DFT results

[DFT (r2SCAN)] As2BaO8Ti [P-3] (remark: doubtful): mean electron mass = 2.50 m_e
[EAM (force field)] Co3Pd [Pmmn]: shear modulus (Hill average) = 53.95 GPa, Young's modulus (Hill average) = 147.0 GPa, Poisson's ratio (Hill average) = 0.363, longitudinal speed of sound in a polycrystal = 5.092 km/s, transverse speed of sound in a polycrystal = 2.362 km/s, elastic Debye temperature = 344.4 K
[SCAN] MgPb3S4 [P4/mmm], biaxially strained by +3% in the (001) plane: hole mass (harmonic mean over directions) = 0.158 m_e, energy relative to the unstrained cell = 17.57 meV/atom, mean in-plane stress, positive in tension = 3.573 GPa
[OFR2] Ca2O6TaZr [R3]: density of states within about 0.2 eV of the Fermi level = 0.295 states/eV per atom